Simulation summary

We ran HSE06 on r2SCAN+rVV10 geometries on ZrO<sub>2</sub>:Sc (Pca2₁, 12.5% cation-site substitution, 3.12% of O sites vacant for charge balance) (Zr<sub>28</sub>Sc<sub>4</sub>O<sub>62</sub> SQS (one configuration), (001) film strained biaxially by 0%, collective polarization reversal, o-t-o path) and found that its theoretical band gap (at the transition state) is 5.39 eV. We ran r2SCAN+rVV10 on layered hexagonal (held flat) Al0.75Sc0.25N with Mg on 8.33% of the cation sites and Hf on 8.33% of the cation sites (stress-free, one quasi-random Al28Sc12Hf4Mg4N48 cell) (remark: the same calculation in HSE06 missed its lab check) and found that its theoretical band gap (counting any defect levels) is 1.84 eV.